According to r²SCAN+rVV10, the reaction B-O + H2 → B-H + H-O of one molecule with one B-O bond in boron-doped amorphous silica (4 B per 15 Si, Si30B8O72 supercell) (one representative 1.36 Å B–O bond in a 149° B–O–Si linkage, with 3 O ligands on the attacked B and 1 B and 1 Si on the leaving O) (remark: this method missed its lab check on reaction energies; the glass is a bond-switching model) has a ΔG of reaction at 25 °C, 1 bar per gas of 1.52 eV, a ΔG of reaction at 400 °C, 1 bar per gas of 1.99 eV and a ΔG of reaction at 900 °C, 1 bar per gas of 2.61 eV. According to r²SCAN+rVV10, the reaction Si-O + H2S → Si-SH + H-O of one molecule with one Si-O bond in organosilicate glass (SiCOH) with one methyl group to three Si (modelled as Si30C10O55H30) (at one 1.6 Å bond picked as typical, with the attacked Si bonded to 4 O, and the leaving O to 2 Si at an angle of 145° to the bond) (remark: this method missed its lab check on reaction energies; the glass is a bond-switching model) has a ΔG of reaction at 25 °C, 1 bar per gas of 1.86 eV, a ΔG of reaction at 400 °C, 1 bar per gas of 2.48 eV and a ΔG of reaction at 900 °C, 1 bar per gas of 3.25 eV. According to r²SCAN+rVV10, the reaction Si-C + HBr → Si-Br + H-C of one molecule with one Si-C bond in non-crystalline silicon oxycarbide containing 9 atom % C but no H (simulation cell Si42C10O64) (Si–C site (1.97 Å, chosen for a low product energy): attacked Si bonded to 3 O, 1 C, leaving C to 4 Si, angles 100°, 110°, 111° relative to the bond) (remark: this method missed its lab check on reaction energies; the glass is a bond-switching model) has a ΔG of reaction at 25 °C, 1 bar per gas of -1.70 eV, a ΔG of reaction at 400 °C, 1 bar per gas of -1.10 eV and a ΔG of reaction at 900 °C, 1 bar per gas of -0.31 eV. At the r²SCAN+rVV10 level, the reaction Ti-O + H2S → Ti-SH + H-O of one molecule with one Ti-O bond in a-TiO2 (for cleavage of one 2.08 Å bond chosen for its low transition- and final-state energies, with attack on Ti bound to 5 O and the leaving O bridging 2 Ti at 143°) (remark: this method missed its lab check on reaction energies; a learned potential made the glass; other bonds change too; the search is unsure in glasses with a metal; the attacked bond doesn't fully break; includes a lasting rearrangement of the glass) shows a ΔG of reaction at 25 °C, 1 bar per gas of 0.53 eV, a ΔG of reaction at 400 °C, 1 bar per gas of 1.17 eV and a ΔG of reaction at 900 °C, 1 bar per gas of 1.97 eV.